- Ru diffusion along the coincidence interface of Mo(001) with TiN(001), matched at 8:9 surface cells, rotated by 45°, TiN strained by -0.7% and -0.7%: r2SCAN (remark: this method missed its lab check; an idealized interface) migration barrier of the pair of substitutional Ru and a vacancy on Mo sites (along [010]) 2.78 eV, migration barrier of the pair of substitutional Ru and a vacancy on Mo sites (along [-100]) 2.78 eV, migration barrier of the Ru interstitial or interstitialcy (along [010]) 1.78 eV, migration barrier of the Ru interstitial or interstitialcy (along [-100]) 1.78 eV